Simulation summary

SOGGA run on InN in F-43m, Nb_In center, 1/16 substitution (remark: doubtful) finished: net spin magnetic moment per cell = 0.434 Bohr magnetons, largest local spin magnetic moment μ_spin = 0.046 Bohr magnetons
DFT (r2SCAN) run on SnGe3Si6 in I-4m2, V_Ge× center (site 1 of 2), 30 atoms/cell finished: mean outward relaxation of the nearest neighbours around the defect = -0.164 angstrom, max. displacement of host atoms = 0.212 angstrom
DFT (PBEsol) run on Pt2Si in I4/mmm, Zr substituting for Pt, 1 in 16 finished: D(E) averaged from about 0.4 eV below to about 0.4 eV above EF = 0.429 states/eV per atom
PET-MAD-S 1.6 (machine-learned potential) run on Al5P2As3 in C2 finished: Debye temperature (elastic) = 433.8 K
DFT-LDA run on Ag2In2SiS6 in Cc, Ga_Si center, 1/4 substitution (remark: doubtful: it includes the strain energy of another functional's geometry) finished: energy of substitution = 1.21 eV
PET-OMat-S+D3(BJ) (machine-learned potential) run on ZnSb2 in P4_32_12 finished: ΔHf = 0.09 eV per atom
DFT (r2SCAN) run on Hf3Ti2Se8Te2 in Cm, sheet, 2 layers (remark: doubtful) finished: work function Φ = 5.24 eV
SevenNet-0 (machine-learned potential) run on Cs2K2ZnSb2 in R-3m finished: atomic volume = 50.3 Å3/atom